Computed values

Formula & System & Theory & Remark & Binding energy E$_b$ of the oxygen 1s level with respect to the vacuum level of the surface without adsorbates (calibrated to one measured line) [eV] & O 1s core-level shift with respect to the substrate line [eV] \\
\hline
(101) surface of α-cristobalite SiO$_2$ with a single-silanol density of 4.9 nm⁻² & O atom (in CH4InO; bonded to H and In; accepting an H bond from O) of the adsorbed product of the step O-InMe2* + H2O → O-InMe(OH)* + CH4 (earlier: InMe3 binds at O-H and loses Me as CH4), coverage 0.61 × 10¹⁴ cm⁻² & PBEsol ΔSCF on r²SCAN+rVV10 geometries & its lab check passed, but had no case like this; the product may have lower forms & 537.43 & -0.51 \\